VO2(0 1 0) slab in Pnma, No. 62, 5.7 Å film; DFT (PBEsol); net magnetic moment μ: 0.33 μB/atom
L10 NiPt in P4/mmm, (110) surface, 11.5 Å film; DFT (PBE); net magnetic moment μ: 0.57 μB/atom
Ga2FeS4 in P-3m1, No. 164; DFT (LDA); net magnetic moment μ: 0.54 μB/atom
CoRh in P-6m2, No. 187; DFT (r2SCAN); net magnetic moment μ: 1.34 μB/atom
Mn2BaSb2(1 0 1) slab in I4/mmm, No. 139, 8.4 Å film; DFT (r2SCAN) (remark: not the ground state); net magnetic moment μ: 1.34 μB/atom
NiCo(10-10) slab in R-3m, No. 166, 4.9 Å film; DFT (PBEsol); net magnetic moment μ: 1.22 μB/atom
VHfTe4 in P2/m, No. 10, two-dimensional (2D) nanosheet, 2 layers; DFT (LDA); net magnetic moment μ: 0.20 μB/atom
Mn3CrTe4(10-10) slab in P-3m1, No. 164, 3.6 Å film; DFT (PBE) (remark: not the ground state); net magnetic moment μ: 1.96 μB/atom